First-principles data

Calculations on WGeSi [I4mm] with PET-OMAD-S (machine-learned potential) yield a Hill-averaged shear modulus G_H of 152.8 GPa, an aggregate Young's modulus Y (VRH) of 365.1 GPa, an elastic stiffness constant C11 of 362.7 GPa, an elastic stiffness constant C12 of 119.4 GPa, an elastic stiffness constant C13 of 96.08 GPa and an elastic stiffness constant C33 of 451.8 GPa.
With WC, we obtain for W-site vanadium (site 1 of 2) in strontium calcium tungsten oxide SrCaW2O8 [No. 82] (1 in every 4 substituted) a total magnetic moment per cell of 1 μ_B and a maximum spin magnetic moment on a single atom of 0.183 μ_B.